compound & space group & theory & clamped-ion dielectric permittivity ε(∞) & optical index n & birefringence & reflectance R (hν < E$_g$) & clamped-ion polarisability [Å³ per formula unit] \\
\hline
monoclinic In$_3$SbS$_6$ & P2$_1$/m & DFT-HSE06 & 7.96 & 2.82 & 0.461 & 0.227 & 38.3 \\